First-principles data

At the SevenNet-l3i5 (machine-learned potential) level, In7PAs4Sb2 [R3m] shows an E_form of -0.18 eV per atom.
According to SevenNet-l3i5 (machine-learned potential), ZrV3 [P4/nmm] has an E_form of 0.06 eV per atom.
At the vdW-DF level, C11H20N2Se3 [P1] (remark: doubtful: it includes the strain energy of another functional's geometry) shows an E_form of -0.09 eV per atom.
According to revTPSS, Y2BiN2 [I4/mmm] (remark: doubtful: it includes the strain energy of another functional's geometry) has an E_form of -0.83 eV per atom.
According to GGA-PBEsol, ThCr2Si2-type NpFe2Ge2 (remark: doubtful) has an E_form of -0.14 eV per atom.
According to AM05, Zr3CrAl2C2 [P3m1] (remark: doubtful: it includes the strain energy of another functional's geometry) has an E_form of -0.48 eV per atom.
According to r²SCAN, In2Sc3AlN6 [Pm] has an E_form of -1.25 eV per atom.
At the r²SCAN level, LaLi5 [F-43m] shows an E_form of 0.07 eV per atom.
According to vdW-DF-cx, In5GaN5As [P3m1] has an E_form of -0.11 eV per atom.
At the RPA@r2SCAN level, TiMo4 [C2/m] shows an E_form of -0.07 eV per atom.
At the rev-vdW-DF2 level, NbSn2Te6 [C2/m] shows an E_form of -0.19 eV per atom.
According to HSE, MgHf2Ni4Al [P-3m1] (remark: doubtful: it includes the strain energy of another functional's geometry) has an E_form of -0.48 eV per atom.